r2SCAN+rVV10 predicts that nonpolar layered hexagonal GaN with its layers held flat and beryllium substituting for 8.33% of the cations and oxygen for 8.33% of the anions (fully relaxed, single Ga$_{44}$Be$_4$N$_{44}$O$_4$ SQS) has an average effective coordination number of O of 2.4 and a mean O bond length of 1.793 Å.
B2GP-PLYP-D3(BJ)//ωB97X-D3(BJ) gives the gas-phase dissociative ionization e⁻ + ZnEt(iPr) → ZnEt + iPr⁺ + 2 e⁻ (remark: not checked against measurements) a thermochemical threshold E$_{th}$(0 K) of 9.87 eV.
rev-vdW-DF2 predicts that the reaction Hf(N(CH3)2)2(NH)* → Hf(HN(CH3)2)(N(CH3)2)N* on Hf/N-terminated HfN(100) (remark: this method puts whole depositions too far uphill; the program warned about an electronic state) has an energy change of the surface reaction, each species adsorbed on its own of 1.19 eV.
r2SCAN+rVV10//rev-vdW-DF2 gives CH$_3$CH$_2$CH* → CH$_3$CH$_2$C* + H* on the Si-terminated C54-TiSi$_2$(111) surface (remark: not checked against measurements) an energy change of the surface reaction, each species adsorbed on its own of 0.09 eV.
r2SCAN + T-matrix gives Zr on C's site in 3C-SiC (F-43m) (charge +2, Zr relaxed off the site, like an interstitial beside a vacancy) (remark: not checked against measurements; the defect's scattering is probably a little low; a weak resonance can come from the cell's size) a phonon frequency at the scattering resonance of 5.0 THz.
r2SCAN+rVV10//rev-vdW-DF2 gives CH$_2$C(CH)N(ads) on Al-terminated CuAl$_2$(001), θ phase (remark: the same calculation in rev-vdW-DF2 missed its lab check; the surface itself rearranges) a ΔE$_f$ (vs. CH$_4$(g), NH$_3$(g), H$_2$(g)) of 3.36 eV.
PBE0-D3(BJ)//ωB97X-D3(BJ) predicts that gaseous IrH2F (name: fluorodihydridoiridium) has a ΔE(singlet → triplet) excluding zero-point energy of 0.24 eV.
harmonic transition-state theory on optB88-vdW//rev-vdW-DF2 predicts that the splitting of adsorbed BH$_2$N(C(CH$_3$)(NCH$_3$))(CH$_3$) into surface-bound BH$_2$ and N,N'-dimethylacetamidinate fragments on the (10$\bar{1}$5) face of ruthenium (Me-amd: N,N'-dimethylacetamidinate) (remark: the same calculation in rev-vdW-DF2 missed its lab check on barriers) has a log₁₀ of the forward rate constant k$_f$ (s⁻¹) at 200 °C of 5.8, a log₁₀ of the forward rate constant k$_f$ (s⁻¹) at 300 °C of 7.2, a log₁₀ of the forward rate constant k$_f$ (s⁻¹) at 400 °C of 8.2, a log10 of the reverse reaction rate per site in s⁻¹ at unit coverages and 300 °C of 2.3 and a log10 of the reaction probability per gas-surface collision at 300 °C of 0.0.
r2SCAN meta-GGA predicts that a Ga vacancy near the interface of Al2O3 on GaN(0001) (d = 1.6 Å from interface 2 into GaN, (000$\bar{1}$) N-face of GaN abutting Al$_2$O$_3$, NN: 4 N) (remark: one site in one model; the same calculation in HSE06 missed its lab check) has an energy of the -1/-2 transition level relative to the valence-band edge of GaN of 1.47 eV.
HSE06 hybrid DFT predicts that a near-interface V_O at the 4H-SiC(0001)/Al$_2$O$_3$ interface (1.8 Å into the amorphous Al2O3 from interface 2, the C face, (000-1), of 4H-SiC against Al2O3, at a site bonded to 3 Al, Fermi level at the VBM of 4H-SiC, against O2 molecules) (remark: one site in one model; not checked against measurements) has a ΔH$_f$ (q = +1) of 4.91 eV, a ΔH$_f$ (q = 0) of 6.09 eV and a ΔH$_f$ (q = -1) of 8.51 eV.
DD-RSH-CAM gives a substitutional Pd impurity at the Hf site in ferroelectric orthorhombic hafnium oxide (remark: less sure for a partly filled d or f shell) a (+/0) donor level above the valence band of 1.68 eV, a (+/0) donor level below the conduction band of 5.43 eV, a (0/−) acceptor level above the valence band of 2.38 eV, a (0/−) acceptor level below the conduction band of 4.72 eV, a (−/2−) double acceptor level above the valence band of 3.06 eV and a (−/2−) double acceptor level below the conduction band of 4.05 eV.
LAK on r2SCAN geometries gives a Zn atom (bonded to 4 O; 3.52 Å from the defect) at an O vacancy holding one H (charge +1; as H on metal; the missing O was bonded to 1 In, 2 Ga and 1 Zn; nearest metals Ga at 2.0 Å, Ga at 2.0 Å, Zn at 2.1 Å, In at 2.4 Å and Zn at 3.7 Å) in low-density amorphous InGaZnO$_4$ (5.24 g/cm³) (remark: such values missed their lab check; a learned potential made the glass; the structure isn't a minimum in HSE06) a ⁶⁷Zn NQCC (C_Q) of 19.9 MHz.
LAK on r2SCAN geometries predicts that an O atom (bonded to 2 In and 1 Ga; to 3 In and 1 Ga without the defect; 3.88 Å from the defect) at interstitial H (charge -1; as a hydroxyl; nearest metals Zn at 2.4 Å, Zn at 2.5 Å, Ga at 2.5 Å, Zn at 2.8 Å and In at 3.1 Å) in a-In–Ga–Zn–O with cation ratio In:Ga:Zn = 1:3:2 (remark: such values missed their lab check; a learned potential made the glass; metals trap two of the electrons, and in HSE06 such forms are almost never as stable as charge +1; includes a lasting rearrangement of the glass) has a ¹⁷O C_Q of 2.62 MHz.
r2SCAN+rVV10 predicts that the reaction MoOCl4 → MoOCl3* + Cl* on amorphous TiO$_2$ with 4.1 OH/nm² (1.46 nm² supercell) (remark: this method missed its lab check on barriers; a lower path may exist; one patch of a glass that a learned potential made) has a reaction barrier from the adsorbed state of 0.54 eV and a transition-state level, with the zero of energy at the separated reactants of -0.70 eV.
CCSD(T)//ωB97X-D3(BJ) gives the gas-phase ion-pair formation e⁻ + SnH3(NHMe) → SnH2(NHMe)⁺ + H⁻ + e⁻ (remark: not checked against measurements) a thermochemical threshold E$_{th}$(0 K) of 9.05 eV.
r2SCAN-D4/SMD//B3LYP-D4 predicts that the aqueous cleavage of the Si-Si bond of Si(OH)3-SiH3 (a cluster model of silicon) by OH⁻ (no further explicit waters, etchant at 1 mol/L, associative path) (remark: this method missed its lab check; with so few waters the separated reactants lie too high, so the etchant seems too reactive) has a G$_{rel}$ of the reactant complex (RC) at 25 °C, with the infinitely separated reactants set to zero of -64.9 kJ mol⁻¹, a Gibbs free energy of the first transition state (Si-O bond formation) relative to the separated reactants at 25 °C of -7.0 kJ mol⁻¹, a Gibbs free energy at 25 °C of adduct intermediate Int1 referenced to the infinitely separated reactants of -42.1 kJ mol⁻¹, a free energy of intermediate 2, with the bond cleaved and a new group on the centre, relative to the isolated reactants at 25 °C of -84.3 kJ mol⁻¹, a relative Gibbs energy of the third transition state (hydrogen transfer, 25 °C, separated reactants = 0) of -83.2 kJ mol⁻¹ and a ΔG of the product complex vs. separated reactants (25 °C) of -146.9 kJ mol⁻¹.